{"compound": "NbTaCSi", "space_group": "R3m", "method": "DFT-LDA", "density of states within about 0.2 eV of the Fermi energy [states/eV per atom]": 0.674, "mean Fermi velocity ⟨vF⟩ [10⁵ m/s]": 4.956}
{"compound": "cubic K2SnBr6", "space_group": "Fm-3m", "system": "-1.5% biaxial strain in the (110) plane", "method": "HSE", "calculated smallest direct gap [eV]": 2.214}